DFT results

| crystal | system | functional | remark | binding energy (positive if bound) relative to interstitial F 5.5 Å into the amorphous Al2O3 (Fermi level at the CBM of amorphous HfO2) [eV] |
|---|---|---|---|---|
| an O vacancy with added F near the interface of amorphous HfO2 on amorphous Al2O3 | 1.9 Å into the amorphous Al2O3 from interface 1 | HSE | one site in one model; not checked against measurements | -1.12 |